At the SevenNet-0+D3(BJ) (machine-learned potential) level, monoclinic Hf₂GeS₄Se₂ (Cm) (-0.5% uniaxial strain along [010]) shows an energy difference ΔE with respect to the unstrained lattice of 0.153 meV atom⁻¹ and a σ (uniaxial, tension positive) of -0.464 GPa.
At the r2SCAN level, monoclinic wolframite ScNbO₄ (+1% uniaxial strain along [001]) shows a volume of 11.7 Å^3/atom.
At the PET-OMat-S (machine-learned potential) level, TaPt2Ni (I-4m2) shows a lowest zone-centre optic mode frequency (negative when imaginary) of 117.7 1/cm.
At the PBEsol level, monoclinic B₂Al₂PSb₂As (C2) shows a shear sound speed (polycrystalline) of 3.433 km/s and an elastic Debye temperature θD of 420.3 K.
At the HSE06 level, hexagonal Al₂InP₃ (P6₃22) (-3.6% biaxial strain in the (10-10) plane) shows a volume of 17.0 Å^3/atom.
At the PBEsol level, CdZn3SeTe3 (R3m) (at 2 GPa) shows a volume of 27.0 Å^3/atom.
According to PBEsol, orthorhombic La₃SnO (Imm2) has a lattice parameter a of 4.312 Å, a lattice constant b of 5.151 Å, a cell parameter along the c axis of 12.12 Å, a density of 6.804 g/cm^3 and an average nearest-neighbor distance ⟨dNN⟩ of 2.601 Å.
According to PBEsol, monoclinic WTaAl₆ (C2/m) has a ΔEf of -0.22 eV per atom.
According to HSEsol, orthorhombic Ag₂CuSnS₄ (Fmm2) has a density of states within about 0.4 eV of the Fermi energy of 0.434 states/eV per atom and a largest normal-mode wavenumber at the simulation cell's Brillouin-zone center of 339.1 1/cm.
According to r2SCAN, monoclinic Y₆Ge₃Se₂S (C2/m) (-0.75% biaxial strain in the (001) plane) has a lowest zone-centre optic mode frequency (negative when imaginary) of 104.9 1/cm.
At the HSE06 level, FeCo4Ge3 (P4/mmm) shows a density of states within about 0.2 eV of the Fermi energy of 0.193 states/eV per atom, an electron spin polarization in an energy window around EF of 39.24 % and a largest on-site spin moment of 3.369 Bohr magnetons.
According to PBEsol, monoclinic ZnInGa₃ (Cm) has a lowest zone-centre optic mode frequency (negative when imaginary) of 36.79 1/cm.
At the HSE06 level, W3TaN4 (Pm) shows a computed Eg of 0.00 eV.
At the MACE-MPA-0 (machine-learned potential) level, Zr4PdAg3 (P4/mmm) shows a bulk modulus B0 of 106 GPa.
At the HSE06 level, Sc2InS (R3m) shows a ΔEf of -1.27 eV per atom.
According to PBEsol, rhombohedral Cs₂KInCl₆ (R3̄) has a lowest zone-centre optic mode frequency (negative when imaginary) of 21.38 1/cm, an average ε∞ of 2.786, a zero-frequency electronic refractive index (directional average) of 1.669 and a birefringence (ne − no) of 0.004.